Computed values

MACE-MPA-0 (machine-learned potential) predicts that CaB2S4 (space group Cccm) has a bulk modulus of 50 GPa.
HSE06 gives Ga2AlN3 (space group F222) a volume of 11.0 Å³/atom.